| Crystal | Symmetry | Method | Result |
|---|---|---|---|
| SnCa2Ge2 | #127 | DFT (r2SCAN) | electron phonon coupling lambda 0.56; three lowest branches share of lambda 19 %; superconducting temperature 1.5 K; superconducting temperature anisotropic 1.6 K; superconducting temperature by McMillan's formula 1.7 K; superconducting temperature by Allen and Dynes formula 1.7 K |
| Nb3SbP6O24 | #146 | DFT (r2SCAN) | largest Pockels coefficient 3.73 pm/V; largest n3r 23.6 pm/V; largest n3r over the permittivity along the field 1.92 pm/V |